Within r2SCAN meta-GGA, BaGaH5 (P21) is found to have a position of the strongest infrared absorption band of 622 cm-1, an absolute infrared intensity of the most intense band of 1739 km/mol, a total infrared intensity of 10275 km/mol and a highest polar LO phonon frequency of 2013 cm-1.
SrCa2S3 (P-3m1) (at 300 K) was studied in r2SCAN meta-GGA, where its lattice thermal conductivity along the a axis within a single 100 nm grain equals 7.0 W m⁻¹ K⁻¹, its intragrain lattice thermal conductivity along b for a grain size of 100 nm equals 7.0 W m⁻¹ K⁻¹ and its κL along c in a single 100 nm grain equals 4.2 W m⁻¹ K⁻¹.
Within r2SCAN meta-GGA, monoclinic HfS2 (P21/m, monoclinic) is found to have a volume per atom of 20 Å3/atom.
Within r2SCAN+rVV10 and r2SCAN, monoclinic ZnMgSe2 (Cm, monoclinic) (remark: signs depend on the cell's orientation) is found to have a piezoelectric stress coefficient e31 of 0.05 C/m2, a piezoelectric stress coefficient e32 of -0.12 C/m2, a piezoelectric stress coefficient e33 of 0.07 C/m2 and a piezoelectric stress coefficient e35 of -0.10 C/m2.